Simulation summary

| formula | space group | method | result |
|---|---|---|---|
| PaCo3B2 | P6/mmm | r²SCAN | density 11.02 g/cm3; decomposition energy (negative if stable) -34 meV/atom; energy of cohesion 5.92 eV/atom; DOS at E<sub>F</sub> 0.40 per eV per atom |
| zirconium nitride (Zr<sub>9</sub>N<sub>10</sub>) | R3m | r²SCAN | density 6.68 g/cm3; decomposition energy (negative if stable) 81 meV/atom; energy of cohesion 7.03 eV/atom; DOS at E<sub>F</sub> 0.20 per eV per atom |
| CuUO2Cl4 | P-1 | r²SCAN | density 4.35 g/cm3; decomposition energy (negative if stable) 59 meV/atom; energy of cohesion 4.39 eV/atom |
| yttrium iron silicide (YFe<sub>11</sub>Si) | Pmma | r²SCAN | density 7.03 g/cm3; decomposition energy (negative if stable) 17 meV/atom; energy of cohesion 4.75 eV/atom; DOS at E<sub>F</sub> 0.74 per eV per atom |